DFT results

## Lu2Rh5B4 in Fmmm
DFT (r2SCAN) results
mean atomic volume: 13.2 Å3/atom

## Y3Cu2Zn4, film, in (001) orientation,, ≈8-Å-thick layer, indices in the ordered crystal's lattice basis
HSE12s results
electronic DOS in a window of about ±0.2 eV centered on the Fermi energy: 0.824 states/eV per atom

## YMnFeGe2 in I-4m2, #119, (100) facet, 5.8 Å slab
r²SCAN+rVV10 results
electronic DOS in a window of about ±0.2 eV centered on the Fermi energy: 0.457 states/eV per atom
near-EF spin polarization: 17.03 %
largest local magnetic moment (spin contribution): 3.750 μ_B

## Pd3Au4 in Immm, #71, (010) facet, 9.8 Å slab
r²SCAN+SOC results
E_vac − EF: 5.15 eV

## DyAl3 in Pm-3m, #221, (111) facet, 4.9 Å slab
DFT (PBEsol) results
mean nearest-neighbour distance: 2.830 Å
distance between the top and bottom atomic planes of the slab: 3.193 Å
separation of the closest pair of atoms: 2.769 Å

## Ta4MoSe10 in Cm, #8, neutral vacancy on the Se sublattice (site 1 of 10), 45 atoms per supercell
r²SCAN+D3(BJ) results
mean outward NN displacement Δr around the defect: 0.446 Å
greatest distance moved by any host atom: 1.638 Å

## WOI3 in P42/mnm, #136, neutral Cu in an interstitial position, 40-site supercell, all Δμ = 0 relative to the elemental phases
rVV10 results
remark: doubtful: the cells may be in different spin or electronic states, so their differences needn't come from the stated change
defect formation enthalpy ΔHf: 0.05 eV

## AgAl7 in R-3m, #166, (11-20) facet, 5.7 Å slab
HSEsol results
remark: doubtful: it includes the strain energy of another functional's geometry
surface energy: 1.07 J/m^2